DFT results

Pb2ScTaO6 in R3
functional: DFT (r2SCAN)
volumetric mass density: 8.98 g/cm³
decomposition energy (negative if stable): 12 meV per atom
cohesion energy: 6.06 eV/atom

BeScSi in No. 194
functional: DFT (r2SCAN)
volumetric mass density: 3.01 g/cm³
cohesion energy: 4.79 eV/atom
total DOS at the Fermi energy: 0.41 per eV per atom

PtUAs in No. 194
functional: DFT (r2SCAN)
volumetric mass density: 13.39 g/cm³
decomposition energy (negative if stable): -12 meV per atom
cohesion energy: 5.68 eV/atom
total DOS at the Fermi energy: 0.86 per eV per atom

LuScCd in P63/mmc
functional: DFT (r2SCAN)
volumetric mass density: 7.58 g/cm³
decomposition energy (negative if stable): 6 meV per atom
cohesion energy: 3.35 eV/atom
total DOS at the Fermi energy: 0.35 per eV per atom

AlGaNi3 in No. 166
functional: DFT (r2SCAN)
volumetric mass density: 7.88 g/cm³
decomposition energy (negative if stable): 42 meV per atom
cohesion energy: 4.52 eV/atom
total DOS at the Fermi energy: 0.56 per eV per atom

Ga3DyGe3 in No. 146
functional: DFT (r2SCAN)
volumetric mass density: 6.27 g/cm³
decomposition energy (negative if stable): 27 meV per atom
total DOS at the Fermi energy: 0.03 per eV per atom

CuZrSi2 in No. 129
functional: DFT (r2SCAN)
volumetric mass density: 5.66 g/cm³
decomposition energy (negative if stable): 23 meV per atom
cohesion energy: 5.27 eV/atom
total DOS at the Fermi energy: 0.36 per eV per atom

Heusler Pd2LiSi
functional: DFT-PBE
volumetric mass density: 7.81 g/cm³
decomposition energy (negative if stable): -63 meV per atom
cohesion energy: 4.09 eV/atom
total DOS at the Fermi energy: 0.42 per eV per atom

beta-Pd2As, spin-paired calculation
functional: r²SCAN+rVV10
volumetric mass density: 10.33 g/cm³
cohesion energy: 4.36 eV/atom
total DOS at the Fermi energy: 0.543 per eV per atom
experiment: Pd2As (β, Fe2P type (C22), P-62m): density 10.44 g/cm³ (X-ray density)

Li4Rh2PbAs in I-42d
functional: DFT-PBE
volumetric mass density: 7.21 g/cm³
decomposition energy (negative if stable): 35 meV per atom
cohesion energy: 3.41 eV/atom
total DOS at the Fermi energy: 0.44 per eV per atom

Th2MnSi5 in Amm2
functional: DFT (r2SCAN)
volumetric mass density: 7.44 g/cm³
cohesion energy: 5.31 eV/atom
total DOS at the Fermi energy: 0.479 per eV per atom

TaAgFr2S4 in No. 5
functional: r²SCAN+rVV10
volumetric mass density: 5.47 g/cm³
decomposition energy (negative if stable): -29 meV per atom

MoMnF6 in No. 148
functional: DFT-PBE
volumetric mass density: 3.45 g/cm³
decomposition energy (negative if stable): -40 meV per atom
cohesion energy: 4.55 eV/atom
total DOS at the Fermi energy: 0.73 per eV per atom

LaFe2As2 in I4/mmm
functional: DFT (r2SCAN)
volumetric mass density: 7.03 g/cm³
decomposition energy (negative if stable): 53 meV per atom
cohesion energy: 4.52 eV/atom
total DOS at the Fermi energy: 0.33 per eV per atom

PaRbS3 in No. 63
functional: DFT (r2SCAN)
volumetric mass density: 4.76 g/cm³
decomposition energy (negative if stable): 9 meV per atom
cohesion energy: 4.98 eV/atom

CaLi3F5 in No. 63
functional: DFT (r2SCAN)
volumetric mass density: 2.88 g/cm³
decomposition energy (negative if stable): 41 meV per atom
cohesion energy: 4.73 eV/atom

CoCl2 in P21/c
functional: DFT-PBE
volumetric mass density: 3.87 g/cm³
decomposition energy (negative if stable): 179 meV per atom
cohesion energy: 3.06 eV/atom
experiment: CoCl2 (R-3m): cohesive energy 3.47 eV per atom; CoCl2 (hexagonal, R-3m): density 3.356 g/cm³ (298 K)

L21 SnMnRh2
functional: DFT (r2SCAN)
volumetric mass density: 10.31 g/cm³
cohesion energy: 4.94 eV/atom

SrAlSnH in P4/nmm
functional: DFT (r2SCAN)
volumetric mass density: 4.40 g/cm³
decomposition energy (negative if stable): 67 meV per atom
cohesion energy: 3.22 eV/atom
total DOS at the Fermi energy: 0.17 per eV per atom

Li3ScSb2 in P-3m1
functional: DFT (r2SCAN)
volumetric mass density: 4.34 g/cm³
decomposition energy (negative if stable): 11 meV per atom
cohesion energy: 3.17 eV/atom
total DOS at the Fermi energy: 0.06 per eV per atom

H2S3Cl3F3 in No. 1
functional: r²SCAN+rVV10
volumetric mass density: 2.15 g/cm³
cohesion energy: 2.72 eV/atom

LuNa3I6 in No. 5
functional: r²SCAN+rVV10
volumetric mass density: 4.53 g/cm³
decomposition energy (negative if stable): 12 meV per atom
cohesion energy: 3.16 eV/atom

CaSn3 in Pm-3m
functional: DFT (r2SCAN)
volumetric mass density: 6.18 g/cm³
cohesion energy: 3.32 eV/atom
total DOS at the Fermi energy: 0.24 per eV per atom
experiment: density 5.989 g/cm³ (298 K)

Tl4Te3S8 in No. 155
functional: DFT-PBE
volumetric mass density: 5.39 g/cm³
cohesion energy: 2.76 eV/atom

NaAu3Tl2As2 in R3m
functional: r²SCAN+rVV10
volumetric mass density: 10.15 g/cm³
cohesion energy: 3.09 eV/atom

La4P3 in I-43d
functional: DFT-PBEsol
volumetric mass density: 6.16 g/cm³
total DOS at the Fermi energy: 0.98 per eV per atom

BiGdBa2O6 in No. 14
functional: DFT-PBE
volumetric mass density: 7.39 g/cm³
decomposition energy (negative if stable): -76 meV per atom
cohesion energy: 5.26 eV/atom

InScTe2 in No. 164
functional: r²SCAN+rVV10
volumetric mass density: 5.61 g/cm³
cohesion energy: 3.93 eV/atom
total DOS at the Fermi energy: 0.125 per eV per atom

NbCoI6 in No. 7
functional: r²SCAN+U+rVV10
volumetric mass density: 5.06 g/cm³
decomposition energy (negative if stable): 33 meV per atom

KOH·H2O in Pmm2
functional: r²SCAN+rVV10
volumetric mass density: 1.85 g/cm³
decomposition energy (negative if stable): 44 meV per atom
cohesion energy: 3.56 eV/atom

Mn3La3Ca2O12 in No. 1
functional: r²SCAN+U
volumetric mass density: 5.81 g/cm³
decomposition energy (negative if stable): 28 meV per atom
total DOS at the Fermi energy: 0.05 per eV per atom

hP12-WB2
functional: DFT (r2SCAN)
volumetric mass density: 12.45 g/cm³
decomposition energy (negative if stable): 6 meV per atom
cohesion energy: 7.12 eV/atom
total DOS at the Fermi energy: 0.25 per eV per atom
experiment: WB2 (hexagonal): density 12.75 g/cm³